HSE predicts that a substitutional In impurity at the Al site in a-O0.625Al0.25Si0.125 (site average) (remark: this method failed its lab check; a learned potential made the glass; HSE06 spreads holes too much in silica) has an effective Hubbard correlation energy U of the defect in the -1 charge state of -0.51 eV.